{"formula": "V2MoRh3", "sg": "P4/mmm", "xc": "r2SCAN meta-GGA", "unscreened intraband plasma energy [eV]": 6.68, "lowest unscreened intraband plasma energy over electric-field directions [eV]": 5.66, "first (lowest) plasmon energy [eV]": 10.40, "solar-weighted absorptance of an optically thick sample [%]": 32, "light transmittance τv of a 10 nm layer [%]": 9, "spectral extent of optical hyperbolicity [eV]": 0.00}
{"formula": "Sc3PdAl3Ge2", "sg": "P-62m", "xc": "r2SCAN meta-GGA", "unscreened intraband plasma energy [eV]": 3.05, "lowest unscreened intraband plasma energy over electric-field directions [eV]": 2.53, "first (lowest) plasmon energy [eV]": 15.91, "solar-weighted absorptance of an optically thick sample [%]": 48, "light transmittance τv of a 10 nm layer [%]": 20, "spectral extent of optical hyperbolicity [eV]": 0.00}
{"formula": "MgHfZn3", "sg": "Cmcm", "xc": "r2SCAN meta-GGA", "unscreened intraband plasma energy [eV]": 4.19, "lowest unscreened intraband plasma energy over electric-field directions [eV]": 2.83, "first (lowest) plasmon energy [eV]": 14.27, "plasmonic FOM (−Re ε/Im ε) at 633 nm": 0.16, "solar-weighted absorptance of an optically thick sample [%]": 37, "light transmittance τv of a 10 nm layer [%]": 20}
{"formula": "La2Rh2Pd", "sg": "Immm", "xc": "r2SCAN meta-GGA", "unscreened intraband plasma energy [eV]": 2.15, "lowest unscreened intraband plasma energy over electric-field directions [eV]": 1.87, "first (lowest) plasmon energy [eV]": 9.75, "solar-weighted absorptance of an optically thick sample [%]": 45, "light transmittance τv of a 10 nm layer [%]": 19, "spectral extent of optical hyperbolicity [eV]": 0.00}
{"formula": "CaPtSb", "sg": "Pnma", "xc": "r2SCAN meta-GGA", "unscreened intraband plasma energy [eV]": 3.89, "lowest unscreened intraband plasma energy over electric-field directions [eV]": 3.22, "first (lowest) plasmon energy [eV]": 13.74, "solar-weighted absorptance of an optically thick sample [%]": 53, "light transmittance τv of a 10 nm layer [%]": 38, "spectral extent of optical hyperbolicity [eV]": 0.00}
{"formula": "VW2Al", "sg": "Ama2", "xc": "r2SCAN meta-GGA", "unscreened intraband plasma energy [eV]": 2.24, "first (lowest) plasmon energy [eV]": 21.74, "solar-weighted absorptance of an optically thick sample [%]": 40, "light transmittance τv of a 10 nm layer [%]": 15, "spectral extent of optical hyperbolicity [eV]": 0.00, "average imaginary part of the interband relative permittivity (800–2500 nm)": 52}
{"formula": "WRh2Pt4", "sg": "C2/m", "xc": "r2SCAN meta-GGA", "unscreened intraband plasma energy [eV]": 4.23, "lowest unscreened intraband plasma energy over electric-field directions [eV]": 3.84, "plasmonic FOM (−Re ε/Im ε) at 633 nm": 0.24, "solar-weighted absorptance of an optically thick sample [%]": 28, "light transmittance τv of a 10 nm layer [%]": 9, "spectral extent of optical hyperbolicity [eV]": 0.00}
{"formula": "La2RuIn", "sg": "Cmcm", "xc": "r2SCAN meta-GGA", "unscreened intraband plasma energy [eV]": 3.09, "lowest unscreened intraband plasma energy over electric-field directions [eV]": 1.78, "first (lowest) plasmon energy [eV]": 11.80, "solar-weighted absorptance of an optically thick sample [%]": 45, "light transmittance τv of a 10 nm layer [%]": 23, "spectral extent of optical hyperbolicity [eV]": 0.00}
{"formula": "Mg2In5Bi4", "sg": "P2/m", "xc": "r2SCAN+rVV10", "unscreened intraband plasma energy [eV]": 4.64, "lowest unscreened intraband plasma energy over electric-field directions [eV]": 3.56, "first (lowest) plasmon energy [eV]": 11.52, "plasmonic FOM (−Re ε/Im ε) at 633 nm": 0.62, "solar-weighted absorptance of an optically thick sample [%]": 25, "light transmittance τv of a 10 nm layer [%]": 11}
{"formula": "Sc2NiPtGa4", "sg": "Amm2", "xc": "r2SCAN meta-GGA", "unscreened intraband plasma energy [eV]": 4.07, "lowest unscreened intraband plasma energy over electric-field directions [eV]": 3.24, "first (lowest) plasmon energy [eV]": 14.75, "solar-weighted absorptance of an optically thick sample [%]": 45, "light transmittance τv of a 10 nm layer [%]": 24, "spectral extent of optical hyperbolicity [eV]": 0.00}
{"formula": "La5Sn2OSe", "sg": "P4/mmm", "xc": "r2SCAN+rVV10", "unscreened intraband plasma energy [eV]": 2.33, "lowest unscreened intraband plasma energy over electric-field directions [eV]": 1.51, "first (lowest) plasmon energy [eV]": 9.44, "solar-weighted absorptance of an optically thick sample [%]": 55, "light transmittance τv of a 10 nm layer [%]": 39, "spectral extent of optical hyperbolicity [eV]": 0.00}
{"formula": "Mn2GaC", "sg": "R-3m", "xc": "r2SCAN meta-GGA", "unscreened intraband plasma energy [eV]": 2.53, "lowest unscreened intraband plasma energy over electric-field directions [eV]": 1.93, "first (lowest) plasmon energy [eV]": 13.18, "solar-weighted absorptance of an optically thick sample [%]": 44, "light transmittance τv of a 10 nm layer [%]": 16, "spectral extent of optical hyperbolicity [eV]": 0.00}
{"formula": "Pa2RhC2", "sg": "I4/mmm", "xc": "r2SCAN meta-GGA", "unscreened intraband plasma energy [eV]": 3.80, "lowest unscreened intraband plasma energy over electric-field directions [eV]": 1.85, "first (lowest) plasmon energy [eV]": 16.28, "solar-weighted absorptance of an optically thick sample [%]": 49, "light transmittance τv of a 10 nm layer [%]": 19, "spectral extent of optical hyperbolicity [eV]": 0.26}
{"formula": "Li2Pt3B", "sg": "P4332", "xc": "r2SCAN meta-GGA", "unscreened intraband plasma energy [eV]": 3.10, "plasmonic FOM (−Re ε/Im ε) at 633 nm": 0.32, "solar-weighted absorptance of an optically thick sample [%]": 37, "light transmittance τv of a 10 nm layer [%]": 25, "average imaginary part of the interband relative permittivity (800–2500 nm)": 49}
{"formula": "Ba2Pd6PtGe", "sg": "C2/m", "xc": "r2SCAN meta-GGA", "unscreened intraband plasma energy [eV]": 2.53, "lowest unscreened intraband plasma energy over electric-field directions [eV]": 2.08, "solar-weighted absorptance of an optically thick sample [%]": 47, "light transmittance τv of a 10 nm layer [%]": 24, "spectral extent of optical hyperbolicity [eV]": 0.00, "average imaginary part of the interband relative permittivity (800–2500 nm)": 26}
{"formula": "BaGa3Sn", "sg": "I4mm", "xc": "r2SCAN meta-GGA", "unscreened intraband plasma energy [eV]": 4.80, "lowest unscreened intraband plasma energy over electric-field directions [eV]": 1.98, "first (lowest) plasmon energy [eV]": 11.86, "solar-weighted absorptance of an optically thick sample [%]": 38, "light transmittance τv of a 10 nm layer [%]": 16, "spectral extent of optical hyperbolicity [eV]": 0.00}
{"formula": "MgZr2Pt", "sg": "P4mm", "xc": "r2SCAN meta-GGA", "unscreened intraband plasma energy [eV]": 4.27, "lowest unscreened intraband plasma energy over electric-field directions [eV]": 3.36, "first (lowest) plasmon energy [eV]": 14.32, "plasmonic FOM (−Re ε/Im ε) at 633 nm": 0.19, "solar-weighted absorptance of an optically thick sample [%]": 39, "light transmittance τv of a 10 nm layer [%]": 20}
{"formula": "Ag8Zn2Ga", "sg": "C2/m", "xc": "r2SCAN meta-GGA", "unscreened intraband plasma energy [eV]": 7.56, "lowest unscreened intraband plasma energy over electric-field directions [eV]": 7.09, "plasmonic FOM (−Re ε/Im ε) at 633 nm": 2.6, "solar-weighted absorptance of an optically thick sample [%]": 16, "light transmittance τv of a 10 nm layer [%]": 38, "spectral extent of optical hyperbolicity [eV]": 0.00}
{"formula": "Pt5Cu6Zn", "sg": "Immm", "xc": "r2SCAN meta-GGA", "unscreened intraband plasma energy [eV]": 5.24, "lowest unscreened intraband plasma energy over electric-field directions [eV]": 4.69, "plasmonic FOM (−Re ε/Im ε) at 633 nm": 0.34, "solar-weighted absorptance of an optically thick sample [%]": 33, "light transmittance τv of a 10 nm layer [%]": 21, "spectral extent of optical hyperbolicity [eV]": 0.00}
{"formula": "Ca3Pd2Au", "sg": "Cmmm", "xc": "r2SCAN meta-GGA", "unscreened intraband plasma energy [eV]": 4.99, "lowest unscreened intraband plasma energy over electric-field directions [eV]": 4.82, "first (lowest) plasmon energy [eV]": 10.51, "plasmonic FOM (−Re ε/Im ε) at 633 nm": 1.5, "solar-weighted absorptance of an optically thick sample [%]": 31, "light transmittance τv of a 10 nm layer [%]": 47}
{"formula": "La3Cu3In", "sg": "Cmcm", "xc": "r2SCAN meta-GGA", "unscreened intraband plasma energy [eV]": 2.58, "lowest unscreened intraband plasma energy over electric-field directions [eV]": 2.31, "first (lowest) plasmon energy [eV]": 11.87, "plasmonic FOM (−Re ε/Im ε) at 633 nm": 0.49, "solar-weighted absorptance of an optically thick sample [%]": 37, "light transmittance τv of a 10 nm layer [%]": 29}
{"formula": "Zr2Ti3Si4", "sg": "P21/c", "xc": "r2SCAN meta-GGA", "unscreened intraband plasma energy [eV]": 2.83, "lowest unscreened intraband plasma energy over electric-field directions [eV]": 2.43, "first (lowest) plasmon energy [eV]": 18.12, "solar-weighted absorptance of an optically thick sample [%]": 48, "light transmittance τv of a 10 nm layer [%]": 26, "spectral extent of optical hyperbolicity [eV]": 0.00}
{"formula": "TaCr2", "sg": "P63/mmc", "xc": "r2SCAN meta-GGA", "unscreened intraband plasma energy [eV]": 3.22, "lowest unscreened intraband plasma energy over electric-field directions [eV]": 3.09, "solar-weighted absorptance of an optically thick sample [%]": 39, "light transmittance τv of a 10 nm layer [%]": 10, "average imaginary part of the interband relative permittivity (800–2500 nm)": 46}
{"formula": "Pd3TiSe4", "sg": "P-43m", "xc": "r2SCAN+rVV10", "unscreened intraband plasma energy [eV]": 2.70, "first (lowest) plasmon energy [eV]": 2.11, "photon-energy span of the clear window above the plasmon [eV]": 0.00, "plasmonic FOM (−Re ε/Im ε) at 633 nm": 1.1, "solar-weighted absorptance of an optically thick sample [%]": 53, "light transmittance τv of a 10 nm layer [%]": 72}